Calculated properties

Calculations on a 4-atom Zn cluster on Si(100)-(2×1), with one H on each dimer atom (lowest form found, unreacted with the surface) with HSE06+D3(BJ)//r²SCAN+rVV10 (remark: the same calculation in r2SCAN+rVV10 missed its lab check) yield a binding energy per atom against isolated adatoms (positive if bound) of 0.02 eV, a binding energy per atom against free atoms (positive if bound) of 0.46 eV and an energy to split into adsorbed clusters of 2 and 2 atoms of 0.21 eV. Calculations on a 5-atom Fe cluster on the bare GaAs(110) surface (lowest form found, unreacted with the surface) with r²SCAN+rVV10 (remark: this method missed its lab check; a larger cell may hold a lower, longer shape; rests on an intact structure that is metastable against reacting with the surface; the heaped form may be barely stable, or a saddle) yield a binding energy per atom against isolated adatoms (positive if bound) of 0.51 eV, an energy per atom relative to the bulk metal of 1.57 eV, a binding energy per atom against free atoms (positive if bound) of 3.31 eV and an energy to split into adsorbed clusters of 3 and 2 atoms of 0.95 eV. Calculations on a 6-atom Fe cluster on Mo(110) (lowest form found, unreacted with the surface) with r²SCAN+rVV10 (remark: this method missed its lab check) yield a binding energy per atom against isolated adatoms (positive if bound) of 0.34 eV, an energy to detach one atom as an isolated adatom of 0.50 eV, an energy per atom relative to the bulk metal of 0.32 eV, a binding energy per atom against free atoms (positive if bound) of 4.57 eV, an energy to split into adsorbed clusters of 4 and 2 atoms of 0.61 eV and an energy to split into adsorbed clusters of 3 and 3 atoms of 0.61 eV.